First-principles data

| compound | system | method | remark | Si-H bond length, charge state 0 [Å] | harmonic Si–H stretching wavenumber in charge state 0 [cm-1] | anharmonic Si-H stretch wavenumber, charge state 0 [cm-1] | harmonic Si-D bond-stretching wavenumber, charge state q = 0 [cm-1] | Si-D stretch frequency including anharmonicity, defect charge 0 [cm-1] |
|---|---|---|---|---|---|---|---|---|
| regular Si-Si bond with added H and NH2 near the interface of nitrided SiO2 on Si(001) | 1.2 Å into the Si from interface 1 | r²SCAN | one site in one model; this method missed its lab check | 1.557 | 1745 | 1657 | 1256 | 1208 |